Computed values

crystal, space group, system, theory, "near-Fermi-level density of states (DOS, window half-width ≈ 0.4 eV) [states/eV per atom]"
YZnIn6, P4/mmm, "point defect Al_In (site 1 of 2), site fraction 1/24", DFT (PBEsol), 0.480